DFT results

crystal	symmetry	system	method	result
Mn6NiAl	Pm-3	-	MS-PBEl	density of electronic states g(E) within roughly 0.2 eV on either side of the Fermi level 0.698 states/eV per atom; spin polarization near the Fermi level -40.84 %; largest single-site spin moment (m_max) 3.611 Bohr magnetons
Lu2InSi2	Immm	at the lattice parameters of Lu2AlSi2	r2SCAN+SOC	density of electronic states g(E) within roughly 0.2 eV on either side of the Fermi level 0.336 states/eV per atom
C40 TaSi2	-	+0.75% (0001) biaxial strain	v2-sregTM	density of electronic states g(E) within roughly 0.2 eV on either side of the Fermi level 0.340 states/eV per atom
Pd3Au2Ga2	C2/m	-	HISS	density of electronic states g(E) within roughly 0.2 eV on either side of the Fermi level 0.256 states/eV per atom
Ba2Pd4AuBi3	P-4m2	-	WC	density of electronic states g(E) within roughly 0.2 eV on either side of the Fermi level 0.497 states/eV per atom
Ta5Al	C2/m	3 GPa	BEEF-vdW	density of electronic states g(E) within roughly 0.2 eV on either side of the Fermi level 0.798 states/eV per atom
Zr5Tl	Cmmm	+2.4% biaxial strain in the (010) plane	OFR2	density of electronic states g(E) within roughly 0.2 eV on either side of the Fermi level 1.215 states/eV per atom
Co2Al3	P-3m1	-	PBEsol+SOC	density of electronic states g(E) within roughly 0.2 eV on either side of the Fermi level 0.788 states/eV per atom